Simulation summary

HfRuSi (P-62m), crystal structure from r2SCAN by r2SCAN+SOC + Boltzmann transport with a constant mean free path (remark: the same calculation in r2SCAN missed its lab check; so anisotropic that a polycrystal's value can lie far from the mean) -> 295 K ordinary Hall coeff. (low field, B along a, − for electrons, + for holes) -3.25 ×10⁻¹⁰ m³/C, normal Hall coefficient at 295 K in a weak magnetic field parallel to c (negative for n-type conduction) -7.60 ×10⁻¹⁰ m³/C, direction-averaged ordinary low-field Hall coefficient R_H at 295 K (negative for electrons) -4.70 ×10⁻¹⁰ m³/C
amorphous SiO2 with 4.1 OH/nm², reaction O-H* + MoO2Cl2 → O-MoO2Cl* + HCl at a full inhibitor layer of (diethylamino)trimethylsilane (bound by SiMe3(NEt2) + H* → SiC3H9* + C4H11N; 2.8 per nm²), supercell area of 1.45 nm² by rev-vdW-DF2//r2SCAN+rVV10 (remark: not checked against measurements; one patch of a glass that a learned potential made; the slab has a lower form) -> ΔE_TS (vs. separated reactants) 0.99 eV, transition-state energy relative to the adsorbed state 1.37 eV, ΔE, separated reactants → adsorbed products 0.32 eV, overall reaction energy, separated reactants to separated products 0.50 eV
dissociative attachment process e + SnCl2Br2 → Br⁻ + SnCl2Br in the gas phase by CCSD(T)//ωB97X-D3(BJ) (remark: not checked against measurements) -> thermochemical onset at 0 K -0.24 eV
clean monoclinic HfO2(001), ordered monolayer of the thiol C18H38S (R-SH → RS* + H*, R = octadecyl, H* on a surface anion) by optB88-vdW on rev-vdW-DF2 geometries (remark: this kind of calculation missed its lab check; at one density or more, includes a rearrangement of the surface) -> molecular surface concentration (2.53 or 3.79, whichever has the lower energy per molecule) 3.79 molecules/nm²
SiH3F* → SiH2F* + H* on W(110) by r2SCAN+rVV10//rev-vdW-DF2 (remark: the same calculation in rev-vdW-DF2 missed its lab check; it probably has a faster way to split) -> E_TS − E_IS, with the adsorbed reactant as initial state 0.04 eV, TS energy vs. gas-phase reactant -3.19 eV
the aqueous cleavage of the In-As bond of InCl2(H2O)-AsH2 (a cluster model of InAs) by acid hydrolysis with H3O⁺, 3 further explicit waters, etchant at 1 mol/L, hydrolysis by ωB97M-V/SMD//B3LYP-D4 (remark: this method missed its lab check; includes the metal's uptake of water; the metal may hold too few waters) -> Gibbs free energy of the reactant complex relative to the separated reactants at 25 °C 30.4 kJ mol⁻¹, G(TS1) − G(separated reactants) for H transfer at 25 °C 77.5 kJ mol⁻¹, relative Gibbs free energy of the intermediate at 25 °C (bond not yet cleaved, nothing new on the metal centre apart from water, separated reactants = 0) 14.0 kJ mol⁻¹, product-complex free energy at 25 °C, referenced to the free reactants 14.0 kJ mol⁻¹
amorphous In-Ga mixed oxide with a molar In-to-Ga ratio of 1:2, O atom (neighbours Ga at 1.83 Å (which has 4 O), Ga at 1.86 Å (4 O), Ga at 1.94 Å (3 O); 3.0 Å from the defect) at an O vacancy (charge 0; the missing O was bonded to 1 In and 2 Ga; nearest metals Ga at 1.6 Å, Ga at 1.7 Å, In at 2.2 Å, In at 3.3 Å and Ga at 3.5 Å) by LAK on r2SCAN geometries (remark: such values missed their lab check; a learned potential made the glass) -> ¹⁷O quadrupolar coupling constant C_Q 5.63 MHz, asymmetry parameter of the nuclear quadrupole interaction 0.43
AlCl3* + ScBr3* → AlBrCl3* + ScBr2* on Al3Sc(111) (Al/Sc termination) by harmonic transition-state theory on r2SCAN+rVV10//rev-vdW-DF2 (remark: the same calculation in rev-vdW-DF2 missed its lab check on barriers; only an estimate, as no saddle converged; further bonds break past the saddle) -> log10 of the forward reaction rate per site in s⁻¹ at unit coverages and 200 °C -2.0, log10 of the forward reaction rate per site in s⁻¹ at unit coverages and 300 °C 0.7, log10 of the forward reaction rate per site in s⁻¹ at unit coverages and 400 °C 2.6
W(CO)2(ads) → W(CO)(ads) + CO(ads) on Si-terminated t-WSi2(112) by RPBE//rev-vdW-DF2 (remark: this method puts whole depositions too far uphill) -> energy of reaction with all species adsorbed separately 1.43 eV
e + SiH2ClBr → H + SiHClBr+ + 2e (dissociative ionization, gas phase) by B2GP-PLYP-D3(BJ)//ωB97X-D3(BJ) (remark: not checked against measurements) -> thermochemical onset at 0 K 11.42 eV
Si42C10O64 model of amorphous silicon oxycarbide containing 9 at.% carbon and no hydrogen, reaction Si-O + H2O → Si-OH + H-O of one molecule with one Si-O bond, lowest identified by screening such bonds by rev-vdW-DF2 on r2SCAN+rVV10 geometries (remark: the same calculation in r2SCAN+rVV10 missed its lab check on reaction energies; the glass is a bond-switching model) -> energy of reaction from the separated gas molecule and glass, negative when energetically favored -1.18 eV
amorphous In-Ga-Zn oxide (In:Ga:Zn = 1:1:4), Zn atom (bonded to 4 O; 2.87 Å from the defect) at an O vacancy holding two H (charge +2; as one H on metal and a hydroxyl; the missing O was bonded to 1 Ga and 2 Zn; nearest metals Ga at 1.8 Å, Zn at 1.9 Å, Zn at 2.9 Å, Ga at 3.3 Å and Zn at 3.4 Å) by HSE06 on r2SCAN geometries (remark: such values missed their lab check; a learned potential made the glass; the sign means little, as η is near 1) -> ⁶⁷Zn C_Q 37.1 MHz
bixbyite In2O3 (Ia-3), Hf on In's site, C2-symmetric In site, charge +1, no free-carrier scattering by r2SCAN + T-matrix and Boltzmann transport (remark: this method missed its lab check on dopants that give free carriers; the defect's scattering is probably a little low) -> critical defect density n_c for a 10% loss of lattice thermal conductivity (LTC) at 300 K 2.6e+20 per cm³
SiO2/4H-SiC structure with polar interfaces, C atom (bonded to 1 H at 1.08 Å and 3 Si at 1.86 to 1.87 Å; bonded to the added H; 0.8 Å into the 4H-SiC from the interface at the C face (000-1) of 4H-SiC) at interstitial H (charge 0; spin moment 1 μB; 0.3 Å into the amorphous SiO2 from the interface at the C face (000-1) of 4H-SiC) in a stack by HSE06 ΔSCF (remark: atoms' shifts narrowly missed their lab check; one small model of the interface; the mean of any spin-split line) -> C 1s CLS vs. the same atom with the defect absent -0.29 eV
SiCl2 adsorbed at the bare (110) facet of RuAl, 1.00 intact molecules per nm² by rev-vdW-DF2 (remark: at best metastable, as a reacted form is lower in r2SCAN+rVV10) -> shortest adsorbate–surface Si–Ru distance 2.37 Å
gas-phase reaction InMe2(SiCl3) → InMe2 + SiCl3 by PBE0-D3(BJ) -> In-Si bond length to the leaving ligand in the reactant 2.602 Å, total Wiberg-Mayer bond index to the leaving ligand 0.82, relaxed bond stiffness (inverse compliance) of the bond being cleaved 108 N/m, atoms-in-molecules (AIM) charge on the leaving ligand in the reactant -0.37 e, electronic dissociation energy to unrelaxed fragments 279 kJ mol⁻¹
amorphous InGaZnO4, Zn atom (bonded to 4 O; 3.42 Å from the defect) at interstitial H (charge +1; as a hydroxyl; nearest metals In at 2.6 Å, In at 2.7 Å, Ga at 3.0 Å, Ga at 3.0 Å and Zn at 3.4 Å) by r2SCAN meta-GGA (remark: such values missed their lab check; a learned potential made the glass) -> ⁶⁷Zn C_Q 24.6 MHz, asymmetry parameter of the nuclear quadrupole interaction 0.30
elementary step CHOH* + * → CH* + OH* on Rh(111) by optB88-vdW//rev-vdW-DF2 (remark: not checked against measurements) -> energy of reaction with all species adsorbed separately -0.60 eV
AlN with dual cation substitution by Ca (25%) and Hf (25%) in the layered-hexagonal (h-BN-type) phase, layers held planar, relaxed lattice parameters and positions (zero stress), one Al24Ca12Hf12N48 SQS, no configurational averaging by r2SCAN+rVV10 -> effective coordination number around N 3.9, average first-shell bond length of N 2.052 Å
free-standing (001) slab of nonpolar orthorhombic (Pbcn) Hf0.5Zr0.5O2 with 4 cation layers, orientation given in the axes of a 5.0 × 5.7 × 5.2 Å cell, Hf planes alternating with Zr planes, both faces clean by HSE06 on r2SCAN+rVV10 geometries (remark: not checked against measurements; the k-mesh can miss a band edge) -> electron affinity from the bulk CBM, averaged over both surfaces 2.05 eV
monoclinic (P21/c) HfO2 with Lu on 6.25% of the cation sites and compensating vacancies on 1.56% of the O sites, clamped to the polar phase's (001) plane at 0% biaxial strain, in its own lowest orientation, one quasi-random Hf30Lu2O63 cell by DFT (PBEsol) (remark: not checked against measurements) -> calculated E_g (counting any defect levels) 3.6 eV
amorphous In-Ga-Zn oxide (In:Ga:Zn = 2:1:2), In atom (with a share of the trapped electrons; neighbours O at 2.04, 2.18 and 2.19 Å; nearest metal Zn at 2.56 Å; 1.87 Å from the defect) at an O vacancy (charge 0; the missing O was bonded to 2 In and 2 Zn; nearest metals Zn at 1.8 Å, In at 1.9 Å, Zn at 2.2 Å, In at 2.5 Å and In at 2.9 Å) by r2SCAN meta-GGA (remark: such values missed their lab check, which had only other elements; a learned potential made the glass; it may ionize in a larger cell) -> ¹¹⁵In C_Q -307 MHz, asymmetry parameter of the nuclear quadrupole interaction 0.49
amorphous In-Ga-Zn oxide (In:Ga:Zn = 3:1:1), Zn atom (bonded to 5 O; 2.55 Å from the defect) at interstitial H (charge +1; as a hydroxyl; nearest metals Zn at 2.5 Å, In at 2.7 Å, Zn at 2.7 Å, In at 2.8 Å and Zn at 2.8 Å) by r2SCAN meta-GGA (remark: not checked against measurements; a learned potential made the glass; without the cell's charged background, about 0.2 eV higher per unit of positive charge; with the core hole its sign may differ) -> Zn 1s binding energy shift in the initial-state approximation, relative to the Zn mean in the pristine film -0.27 eV, initial-state ΔBE(Zn 1s) vs. the same atom without the defect 0.01 eV
alpha-Al2O3 (R-3c), osmium incorporated on the aluminum sublattice (OsAl), spin state with total moment 2 μB for defect charge +1 and 1 μB for defect charge 0 by r2SCAN meta-GGA (remark: such barriers missed their lab check, and real ones can be far lower) -> Marcus activation energy for hole capture by the defect in charge state 0 0.83 eV
water attack facilitated by NH3(aq) on the SiN_x model cluster SiF3-N(SiH3)2 with rupture of the Si–N bond, associative pathway, 3 additional explicit waters, etchant concentration 1 mol/L by PBE0-D3(BJ)/SMD//B3LYP-D4 (remark: this method missed its lab check) -> Gibbs free energy of the reactant complex relative to the separated reactants at 25 °C 35.5 kJ mol⁻¹, ΔG for forming the first intermediate, an adduct, from the separate reactants at 25 °C 3.4 kJ mol⁻¹, Gibbs free energy of the second intermediate (adduct) relative to the separated reactants at 25 °C -38.6 kJ mol⁻¹, TS3 free energy referenced to the free reactants (H transfer, 25 °C) 11.6 kJ mol⁻¹, Gibbs free energy of the third intermediate (adduct) relative to the separated reactants at 25 °C 8.3 kJ mol⁻¹, Gibbs free energy of TS4 (Si–N cleavage and H transfer) relative to the separated reactants at 25 °C 6.3 kJ mol⁻¹
N-covered Mo(100) at a coverage of 15.2 N atoms/nm², starting from the clean surface, removal of one surface atom as Mo(g), cell area 0.79 nm² by r2SCAN+rVV10 (remark: not checked against measurements; a rebuilt layer, which a real surface needn't reach; an upper bound; r2SCAN+rVV10's magnetism here may be an artefact) -> energy required for removal at the least strongly held site found, any ligands being taken from the surface 5.81 eV
one Ni dopant at a first-layer Pd lattice site of the Pd(111) slab by r2SCAN+rVV10 on rescaled rev-vdW-DF2 geometries (remark: the same calculation in rev-vdW-DF2 missed its lab check on pure metals; magnetic, but relaxed without spin) -> E_f(Ni_Pd) referenced to solid Pd and FM bulk Ni 0.49 eV
NbSi2 (P6_222), niobium–silicon divacancy by RPBE + transition-state theory with r2SCAN vibrations (remark: the same calculation in r2SCAN missed its lab check on diffusion in compounds; a lower path may exist) -> log10(D_defect,c / cm² s⁻¹) at 300 °C -22.0
one Li atom on free-standing pristine graphene, where it lands by r2SCAN+rVV10 -> net Bader charge of Li 0.92 e, minimum Li–C separation 2.24 Å
amorphous In-Ga-Zn-O (In:Ga:Zn = 5:1:6), O atom (bonded to 2 In and 2 Zn at 1.99 to 2.20 Å), sample 1, generated by quenching, no defect introduced by r2SCAN meta-GGA (remark: such values missed their lab check; a learned potential made the glass; the sign means little, as η is near 1) -> ¹⁷O quadrupolar coupling constant C_Q 2.32 MHz, asymmetry parameter of the nuclear quadrupole interaction 0.90
hydrogen interstitial defect in amorphous In-Ga-Zn oxide of metal composition In:Ga:Zn = 2:1:3, 28 electron-trapping sites sampled, Fermi level at the CBM by r2SCAN meta-GGA (remark: a learned potential made the glass) -> sites stable in the +1 charge state, as a share of all sites 100 %
missing N atom near the interface of a Si4O5N2 film on Si(001), a-Si4O5N2 side, 3.7 Å from interface 2, site with 3 Si nearest neighbors by HISS (remark: one site in one model; shallow levels aren't counted; the defect moves or rebonds away from this site) -> charge state stable for all Fermi levels in the Si band gap 1 e